Computed values

When an S atom (in OS; bonded to O, and to 2 Cu of the surface) of reacted SOCl2 (split into OS (on Cu) and 2 × Cl (on Cu)) on bare (111)-oriented copper surface (adsorbed at a surface density of 1.14 × 10¹⁴ per cm²) is calculated with r2SCAN ΔSCF on r2SCAN+rVV10 geometries (remark: not checked against measurements; other products may be lower), the S 2p3/2 core-electron binding energy shift (ΔCEBE) relative to S attached to O and 2 Cl in an isolated SOCl2 molecule, after adding the adsorbate-free slab's work function is -7.35 eV, the initial-state part of the S 2p3/2 shift (relative to S bonded to O and 2 Cl in gaseous SOCl2, after adding the adsorbate-free surface's work function) is -3.43 eV and the final-state (screening) part of the S 2p3/2 shift (relative to S bonded to O and 2 Cl in gaseous SOCl2, after adding the adsorbate-free surface's work function) is -3.92 eV. We ran r2SCAN ΔSCF on r2SCAN+rVV10 geometries on an S atom (bonded to 4 F, and to Ir of the surface) of intact adsorbed SF4 on bare Ir(111) (coverage 0.98 per nm²) (remark: not checked against measurements; at best metastable, as a reacted form is lower) and found that its work-function-corrected S 2p3/2 binding energy shift vs. S with 4 bonded F neighbours in SF4 vapour (Φ of the adsorbate-free surface added) is -3.43 eV, its initial-state S 2p3/2 binding energy shift (vs. S bound to 4 F in gaseous SF4, work function of the adsorbate-free surface added) is 0.92 eV and its relaxation contribution to the S 2p3/2 chemical shift relative to S bonded to 4 F in the free SF4 molecule, after addition of the adsorbate-free substrate's work function is -4.35 eV. We ran PBEsol ΔSCF on r2SCAN+rVV10 geometries on an S atom (in a molecule with no bond to the surface; bonded to H and C; accepting an H bond from O) of intact adsorbed EtSH on OH-terminated amorphous SiO2 (4.1 OH nm⁻²) (adsorbed at a surface density of 0.69 × 10¹⁴ per cm²) (remark: not checked against measurements; one small patch, and a learned potential made the glass; the surface is metastable, as it has a lower form) and found that its S 2p3/2 core-level shift relative to S bonded to H and C in gas-phase ethanethiol is -0.13 eV. We ran RPBE ΔSCF on r2SCAN+rVV10 geometries on an S atom (bonded to 3 Ru of the surface) of reacted COS (split into CO (on Ru) and S (on Ru)) on Ru(0001) with one hcp-bound O atom per four top-layer Ru atoms (2×2 periodicity) (adsorbed at a surface density of 0.99 × 10¹⁴ per cm²) (remark: not checked against measurements; other products may be lower) and found that its S 2p3/2 XPS chemical shift referenced to S bonded to C in the free COS molecule after addition of the adsorbate-free surface's work function is -4.05 eV.